1. GaAl2PAs2 in Imm2, (010) surface, 12.0 Å film: AM05 (remark: doubtful: it includes the strain energy of another functional's geometry) surface energy γ 0.8 J/m2
2. TiSnS₄ in Imma, No. 74, (110) surface, 10.0 Å slab: r²SCAN (remark: doubtful: it includes the strain energy of another functional's geometry) surface energy γ 0.3 J/m2